Simulation summary

formula; symmetry; system; functional; result
NbCo6Al5; Cmmm; -; DFT-r2SCAN; energy of the cheapest swap of two unlike atoms 0.14 eV
Ca3MoO6; R-3; Mo on Ca's site; the study of a defect in HSE06 (with r²SCAN's lattice and size correction); defect's deepest level by HSE06, from the nearer band edge 1.85 eV